When In substituting for Ga in BaGa2B2O7 (Cmcm) (1 out of 4) is calculated with DFT-PBEsol, the calculated largest spacing between adjacent energy levels near the Fermi level is 3.647 eV and the calculated gap between the highest occupied and lowest unoccupied levels is 3.647 eV. We ran DFT-HSE06 on NaAlPb2O6 (R3) and found that its calculated largest spacing between adjacent energy levels near the Fermi level is 1.729 eV and its calculated gap between the highest occupied and lowest unoccupied levels is 1.729 eV. We ran DFT-PBEsol on Sr substituting for Na (site 3 of 3) in Na5NpO6 (C2/m) (1 out of 15) and found that its calculated largest spacing between adjacent energy levels near the Fermi level is 1.397 eV and its calculated gap between the highest occupied and lowest unoccupied levels is 0.000 eV. When C4A3 (I-43m) is calculated with HSE12s, the calculated largest spacing between adjacent energy levels near the Fermi level is 5.830 eV and the calculated gap between the highest occupied and lowest unoccupied levels is 5.830 eV. When Ga3NAs2 (C2221) is calculated with DFT-HSE06, the calculated largest spacing between adjacent energy levels near the Fermi level is 1.088 eV and the calculated gap between the highest occupied and lowest unoccupied levels is 1.088 eV. We ran TASK on a neutral Ga vacancy (site 4 of 7) in Ga7AlP8 (R3m) (48-atom cell) and found that its calculated largest spacing between adjacent energy levels near the Fermi level is 1.758 eV and its calculated gap between the highest occupied and lowest unoccupied levels is 0.000 eV. When Ge substituting for Sn (site 1 of 2) in SnS2 (R-3m) (1 in 12) is calculated with DFT-HSE06, the calculated largest spacing between adjacent energy levels near the Fermi level is 1.981 eV and the calculated gap between the highest occupied and lowest unoccupied levels is 1.981 eV. When undoped SnS2 (CdI2 type, P-3m1) is measured, the band gap is 2.22 eV (single crystal, 300 K, indirect, allowed transitions, optical absorption). When neutral interstitial H in ordered GaSe0.75S0.25 (Pmn21) (32-site supercell) is calculated with r2SCAN+rVV10, the calculated largest spacing between adjacent energy levels near the Fermi level is 0.980 eV and the calculated gap between the highest occupied and lowest unoccupied levels is 0.000 eV. We ran DFT-r2SCAN on Hg substituting for Zn (site 1 of 2) in ordered Mg0.5Zn0.5O (Pmma) (1 out of 8) and found that its calculated largest spacing between adjacent energy levels near the Fermi level is 2.238 eV and its calculated gap between the highest occupied and lowest unoccupied levels is 2.238 eV. When Mg0.5Zn0.5O (alloy) is measured, the band gap is 4.5 eV (film). We ran r2SCAN+rVV10 on CsNaTiO3 (Cmcm) and found that its calculated largest spacing between adjacent energy levels near the Fermi level is 3.923 eV and its calculated gap between the highest occupied and lowest unoccupied levels is 3.923 eV. We ran DFT-HSE06 on CdZn3S3Se (Cm) and found that its calculated largest spacing between adjacent energy levels near the Fermi level is 2.623 eV and its calculated gap between the highest occupied and lowest unoccupied levels is 2.623 eV. We ran DD-r2SCANH on Zr3GeO8 (Fmm2) and found that its calculated largest spacing between adjacent energy levels near the Fermi level is 6.344 eV and its calculated gap between the highest occupied and lowest unoccupied levels is 6.344 eV. When ScInGaN3 (C2) is calculated with DFT (LDA), the calculated largest spacing between adjacent energy levels near the Fermi level is 1.836 eV and the calculated gap between the highest occupied and lowest unoccupied levels is 1.836 eV. We ran GW (G0W0 from r2SCAN) on cupric molybdate-III (remark: not the ground state) and found that its calculated largest spacing between adjacent energy levels near the Fermi level is 2.002 eV and its calculated gap between the highest occupied and lowest unoccupied levels is 2.002 eV. We ran PBE0 on Ti substituting for Sb (site 1 of 4) in Ge2Sb4SeTe7 (Cm) (1 out of 12) and found that its calculated largest spacing between adjacent energy levels near the Fermi level is 0.989 eV, its calculated gap between the highest occupied and lowest unoccupied levels is 0.989 eV, its net magnetic moment of the simulation cell (spin only) is 1 μB and its maximum site-projected spin moment is 0.971 μB. When SrCuBiSe3 (P-1) is calculated with DD-r2SCANH, the calculated largest spacing between adjacent energy levels near the Fermi level is 1.488 eV and the calculated gap between the highest occupied and lowest unoccupied levels is 1.488 eV.